We ran r²SCAN+D3(BJ) on β-Ag2Te in P21/c (remark: doubtful) and found that its density of states within about 0.4 eV of the Fermi level is 0.040 states/eV per atom.
When Sn₄S₅SeTe₂ in Cm is calculated with DFT (PBE) (remark: doubtful: the average over energy may be far from the value at the Fermi level itself, and can even change the other way), the density of states within about 0.4 eV of the Fermi level is 0.182 states/eV per atom.